Task: estimate the PET-OMat-S (machine-learned potential) result for UWN₄ (space group #123).
Answer: energy relative to the composition-weighted average of UN₂ and WN₂ in their Fm3̄m forms 52.27 meV per atom